DFT results

[SevenNet-l3i5 (machine-learned potential)] Cs2LiOs2O6 in R-3 (remark: doubtful: it relaxed to a cell whose proportions differ from the given one's by over 8%): frequency of the lowest Γ-point optical mode (negative values denote imaginary frequencies) = 31.34 cm⁻¹
[PET-MAD-S 1.6 (machine-learned potential)] Sr2PbTi3O9 in P4/mmm: average volume per atom = 12.0 Å3/atom
[PBE] AlSb in F-43m: theoretical electronic band gap = 1.22 eV; vs lab value: band gap 1.58 eV (zincblende, 300 K)
[r2SCAN] RbCo2As2 in I4/mmm, lattice parameters set to CsCo2As2 values: mean NN distance = 2.566 Å, average Rb-site bond length (20 nearest neighbors) = 3.893 Å
[PBEsol] NaSb in P4/mmm (remark: without LO-TO splitting): ω_max(Γ) = 181 cm⁻¹
[PET-MAD-S 1.6+D3(BJ) (machine-learned potential)] BiSbI6 in R3: enthalpy of formation = -0.73 eV per atom
[PBEsol] NaAuRe2O8 in I-4, lattice parameters set to CuAuRe2O8 values: mean NN distance = 1.835 Å, average Na-site bond length (4 nearest neighbors) = 2.305 Å
[PBEsol] KNbCl6 in F-43m, +2.4% biaxial strain in the (001) plane, other dimensions held: theoretical direct band gap = 2.065 eV
[PBE] RhAuPb4 in I422, +2% biaxial strain in the (001) plane, other dimensions held: mean NN distance = 3.038 Å, shortest center-to-vertex distance in the Pb coordination polyhedron = 3.092 Å, distance from Pb to its farthest first-shell neighbor = 3.851 Å
[HSE06@PBE] 1T-SnSSe: theoretical direct band gap = 1.984 eV
[PET-OMat-S+D3(BJ) (machine-learned potential)] Rb2SnO2 in P212121, -0.5% biaxial strain parallel to (001) (remark: without LO-TO splitting): ω_max(Γ) = 575 cm⁻¹
[PBEsol] CdI2, ultrathin sheet: EA = 3.85 eV
[revPBE] PdPtTe2 in P-3m1, at 2 GPa: average volume per atom = 22.7 Å3/atom
[PBE] Ti6SeS5 in P-6m2, +1.5% biaxial strain parallel to (0001): near-Fermi-level density of states (DOS, window half-width ≈ 0.4 eV) = 0.641 states/eV per atom
[WC] SnZnS2 in P4/mmm (remark: doubtful): ⟨v_F⟩ = 7.810 10⁵ m/s
[PET-OMat-S (machine-learned potential)] TaCuAl2 in I4/mmm: enthalpy of formation = -0.03 eV per atom